First-principles data

With r2SCAN meta-GGA, we obtain for a Ga atom (bonded to 4 O; 3.20 Å from the defect) at an O vacancy holding two H (charge 0; as two H on metals; the missing O was bonded to 2 In, 1 Ga and 1 Zn; nearest metals Zn at 2.0 Å, Ga at 2.4 Å, In at 2.5 Å, In at 2.5 Å and Ga at 3.3 Å) in amorphous InGaZnO4 with a low mass density of 4.75 g cm⁻³ (remark: not checked against measurements; a learned potential made the glass; with the core hole its sign may differ) an initial-state Ga 1s core-level binding energy shift relative to the Ga average in the defect-free film of -0.22 eV and an initial-state gallium 1s core-electron binding energy minus that of the same atom without the defect of 0.02 eV.